First-principles data

Crystal, System, Functional, Remark, Result
amorphous WO3 with 4.1 OH per nm² (a model of tungsten's native oxide), "MoCl5 adsorbed on a full inhibitor layer of butylphosphonic acid (bound by BuPO3H2 + OH* → PC4H10O3* + H2O; 1.4 per nm²), 1.46 nm² cell", transition-state theory on optB88-vdW//r2SCAN+rVV10, not checked against measurements; one patch of a glass that a learned potential made; with estimated vibrations, Arrhenius E_a for molecular desorption at 400 °C 0.88 eV; log10 of the molecular desorption rate constant in s⁻¹ at 250 °C 8.8; log10 of the molecular desorption rate constant in s⁻¹ at 400 °C 10.7; log10 of the molecular desorption rate constant in s⁻¹ at 550 °C 11.9
bare TiN(100) surface, "WF6 adsorbed on a full inhibitor layer of acetylacetone (enol) (bound by Hacac → C5H7O2* + ½ H2; 3.4 per nm²), 1.78 nm² surface unit cell", transition-state theory on rev-vdW-DF2//r2SCAN+rVV10, "not checked against measurements; each molecule is taken to wait as the bound ion; its electronic state is in doubt; the adsorbed precursor is ionized, so this holds only at about one per cell; with estimated vibrations", Arrhenius E_a for molecular desorption at 400 °C 0.88 eV; log10 of the molecular desorption rate constant in s⁻¹ at 250 °C 6.9; log10 of the molecular desorption rate constant in s⁻¹ at 400 °C 8.9; log10 of the molecular desorption rate constant in s⁻¹ at 550 °C 10.0
clean W(110), "MoOF4 adsorbed on a full inhibitor layer of aniline (bound by aniline → C6H6N* + ½ H2; 2.0 per nm²), 1.48 nm² surface unit cell", transition-state theory on r2SCAN+rVV10, not checked against measurements; with estimated vibrations, "Arrhenius E_a for molecular desorption at 400 °C 4.48 eV; log10 of the pre-exponential for desorption of the adsorbed molecule without reaction, in s⁻¹, at 400 °C 18.5; log10 of the molecular desorption rate constant in s⁻¹ at 250 °C -24.7; log10 of the molecular desorption rate constant in s⁻¹ at 400 °C -15.0; log10 of the molecular desorption rate constant in s⁻¹ at 550 °C -8.9"
amorphous Si3N4 with 4.3 NH2 and 4.3 NH per nm², "(1,3-cyclohexadiene)(p-cymene)ruthenium adsorbed on a full inhibitor layer of acetylacetone (enol) (bound by Hacac + NH2* → C5H7O2* + NH3; 3.4 per nm²), less one molecule per cell,, 1.16 nm² cell", transition-state theory on optB88-vdW//r2SCAN+rVV10, not checked against measurements; crowded by its periodic images; one patch of a glass that a learned potential made; the slab has a lower form; with estimated vibrations, Arrhenius E_a for molecular desorption at 250 °C 1.05 eV; log10 of the molecular desorption rate constant in s⁻¹ at 150 °C 6.4; log10 of the molecular desorption rate constant in s⁻¹ at 250 °C 8.8; log10 of the molecular desorption rate constant in s⁻¹ at 350 °C 10.4
amorphous HfO2 surface bearing 6.7 OH groups per nm², "ZrCl4 adsorbed, 1.19 nm² surface unit cell", transition-state theory on r2SCAN+rVV10, not checked against measurements; includes a surface proton's move; one patch of a glass that a learned potential made, "Arrhenius E_a for molecular desorption at 250 °C 2.63 eV; log10 of the pre-exponential for desorption of the adsorbed molecule without reaction, in s⁻¹, at 250 °C 18.9; log10 of the molecular desorption rate constant in s⁻¹ at 150 °C -12.4; log10 of the molecular desorption rate constant in s⁻¹ at 250 °C -6.4; log10 of the molecular desorption rate constant in s⁻¹ at 350 °C -2.3; log10 of the molecular desorption rate constant in s⁻¹ at 450 °C 0.6"
amorphous Al2O3 surface bearing 7.2 OH groups per nm², "pinacolborane adsorbed, 1.11 nm² surface unit cell", transition-state theory on HSE06-D3(BJ)//r2SCAN+rVV10, not checked against measurements; includes a surface proton's move; one patch of a glass that a learned potential made; the slab has a lower form, Arrhenius E_a for molecular desorption at 250 °C 1.32 eV; log10 of the molecular desorption rate constant in s⁻¹ at 150 °C 2.8; log10 of the molecular desorption rate constant in s⁻¹ at 250 °C 5.8; log10 of the molecular desorption rate constant in s⁻¹ at 350 °C 7.8; log10 of the molecular desorption rate constant in s⁻¹ at 450 °C 9.3
clean Mo(110), "bis(cyclopentadienyl)dihydridomolybdenum adsorbed on a full inhibitor layer of acetylacetone (enol) (bound by Hacac → C5H7O2* + ½ H2; 3.3 per nm²), less one molecule per cell,, 1.54 nm² surface unit cell", transition-state theory on optB88-vdW//r2SCAN+rVV10, not checked against measurements; with estimated vibrations, Arrhenius E_a for molecular desorption at 250 °C 0.82 eV; log10 of the molecular desorption rate constant in s⁻¹ at 150 °C 7.3; log10 of the molecular desorption rate constant in s⁻¹ at 250 °C 9.2; log10 of the molecular desorption rate constant in s⁻¹ at 350 °C 10.4
bare Ru(0001), "HfCl4 adsorbed on a full inhibitor layer of aniline (bound by aniline → C6H6N* + ½ H2; 1.9 per nm²), less one molecule per cell,, 1.57 nm² cell", transition-state theory on rev-vdW-DF2//r2SCAN+rVV10, not checked against measurements; with estimated vibrations, Arrhenius E_a for molecular desorption at 250 °C 2.87 eV; log10 of the molecular desorption rate constant in s⁻¹ at 150 °C -16.6; log10 of the molecular desorption rate constant in s⁻¹ at 250 °C -10.1; log10 of the molecular desorption rate constant in s⁻¹ at 350 °C -5.7
clean Co(0001), "tricarbonyl(trimethylenemethane)ruthenium adsorbed on a full inhibitor layer of bis(dimethylamino)dimethylsilane (bound by SiMe2(NMe2)2 → SiC6H17N2* + ½ H2; 0.7 per nm²), 1.47 nm² surface unit cell", transition-state theory on r2SCAN+rVV10, not checked against measurements; with estimated vibrations, "Arrhenius E_a for molecular desorption at 250 °C 2.24 eV; log10 of the pre-exponential for desorption of the adsorbed molecule without reaction, in s⁻¹, at 250 °C 18.2; log10 of the molecular desorption rate constant in s⁻¹ at 150 °C -8.6; log10 of the molecular desorption rate constant in s⁻¹ at 250 °C -3.4; log10 of the molecular desorption rate constant in s⁻¹ at 350 °C 0.0"
"Si(100)-(2×1), with one Cl on each dimer atom", "PH3 adsorbed, 1.18 nm² cell", transition-state theory on HSE06-D3(BJ)//r2SCAN+rVV10, not checked against measurements, Arrhenius E_a for molecular desorption at 250 °C 0.07 eV; log10 of the molecular desorption rate constant in s⁻¹ at 150 °C 12.5; log10 of the molecular desorption rate constant in s⁻¹ at 250 °C 12.7; log10 of the molecular desorption rate constant in s⁻¹ at 350 °C 12.8; log10 of the molecular desorption rate constant in s⁻¹ at 450 °C 12.8
native copper oxide modeled as Cu2O(100) with 5.6 bridging OH nm⁻², "(ethylcyclopentadienyl)(pyrrolyl)ruthenium adsorbed, 1.43 nm² surface unit cell", transition-state theory on rev-vdW-DF2//r2SCAN+rVV10, not checked against measurements, Arrhenius E_a for molecular desorption at 250 °C 0.86 eV; log10 of the molecular desorption rate constant in s⁻¹ at 150 °C 7.7; log10 of the molecular desorption rate constant in s⁻¹ at 250 °C 9.7; log10 of the molecular desorption rate constant in s⁻¹ at 350 °C 11.0; log10 of the molecular desorption rate constant in s⁻¹ at 450 °C 11.9
amorphous MoO3 with 4.1 OH per nm² (a model of molybdenum's native oxide), "tetrakis(dimethylamido)hafnium adsorbed on a full inhibitor layer of ethanol (bound by EtOH + OH* → C2H5O* + H2O; 3.4 per nm²), 1.46 nm² cell", transition-state theory on HSE06-D3(BJ)//r2SCAN+rVV10, not checked against measurements; one patch of a glass that a learned potential made; with estimated vibrations, Arrhenius E_a for molecular desorption at 250 °C 1.58 eV; log10 of the molecular desorption rate constant in s⁻¹ at 150 °C 1.5; log10 of the molecular desorption rate constant in s⁻¹ at 250 °C 5.2; log10 of the molecular desorption rate constant in s⁻¹ at 350 °C 7.6
"methylated a-SiO2 slab modeling SiOCH, bearing 2.8 Si-CH3 groups and 1.4 OH groups per nm²", "Si2H6 adsorbed, 1.45 nm² surface unit cell", transition-state theory on HSE06-D3(BJ)//r2SCAN+rVV10, not checked against measurements; one patch of a glass that a learned potential made; the slab may have a lower form, Arrhenius E_a for molecular desorption at 250 °C 0.46 eV; log10 of the molecular desorption rate constant in s⁻¹ at 150 °C 9.7; log10 of the molecular desorption rate constant in s⁻¹ at 250 °C 10.8; log10 of the molecular desorption rate constant in s⁻¹ at 350 °C 11.5; log10 of the molecular desorption rate constant in s⁻¹ at 450 °C 12.0
clean Cu(111), "1,3-dimethylimidazol-2-ylidene adsorbed, 0.88 nm² surface unit cell", transition-state theory on r2SCAN+rVV10, -, "Arrhenius E_a for molecular desorption at 250 °C 1.67 eV; log10 of the pre-exponential for desorption of the adsorbed molecule without reaction, in s⁻¹, at 250 °C 17.2; log10 of the molecular desorption rate constant in s⁻¹ at 150 °C -2.7; log10 of the molecular desorption rate constant in s⁻¹ at 250 °C 1.2; log10 of the molecular desorption rate constant in s⁻¹ at 350 °C 3.7; log10 of the molecular desorption rate constant in s⁻¹ at 450 °C 5.5"
amorphous TiO2 surface bearing 4.1 OH groups per nm², "MoCl5 adsorbed on a full inhibitor layer of butylphosphonic acid (bound by BuPO3H2 + OH* → PC4H10O3* + H2O; 3.4 per nm²), less one molecule per cell,, 1.46 nm² surface unit cell", transition-state theory on optB88-vdW//r2SCAN+rVV10, not checked against measurements; one patch of a glass that a learned potential made; the reference layer relaxed to a lower form; with estimated vibrations, Arrhenius E_a for molecular desorption at 400 °C 1.20 eV; log10 of the molecular desorption rate constant in s⁻¹ at 250 °C 7.0; log10 of the molecular desorption rate constant in s⁻¹ at 400 °C 9.6; log10 of the molecular desorption rate constant in s⁻¹ at 550 °C 11.2
clean Pt(111), "MoCl5 adsorbed on a full inhibitor layer of ethanol (bound by EtOH → C2H5O* + ½ H2; 4.2 per nm²), 1.67 nm² surface unit cell", transition-state theory on rev-vdW-DF2//r2SCAN+rVV10, not checked against measurements; the reference layer relaxed to a lower form; with estimated vibrations, Arrhenius E_a for molecular desorption at 400 °C 0.70 eV; log10 of the molecular desorption rate constant in s⁻¹ at 250 °C 11.3; log10 of the molecular desorption rate constant in s⁻¹ at 400 °C 12.9